DFT results

Compound; Symmetry; System; Theory; Remark; Result
PrCrGe3; P63/mmc; (11-20) surface; r²SCAN; -; work function 4.2 eV
ScAsTe; Pnma; -; r²SCAN+rVV10; -; "elongation of the equilibrium morphology 1.123; flatness of the minimum-surface-energy crystal shape 1.07; percentage of total facet area from the dominant form in the equilibrium morphology 31 %; weighted surface energy of the Wulff shape 0.81 J/m²; formation energy ΔEf for a 5 nm crystallite -0.995 eV atom⁻¹; equilibrium crystal shape (ECS) sphericity Ψ 0.95"
Ag2CuPO4; P1; -; r²SCAN; -; magnetization M 0.0 μB/atom
(11-20) Li2HfTeO6 surface; R3; -; band alignment in G0W0 (on r²SCAN's bands); a learned potential puts a cut that couldn't be used 0.18 J/m² lower; "G₀W₀ ionisation potential (IP) 9.53 eV; G0W0 electron affinity 3.58 eV"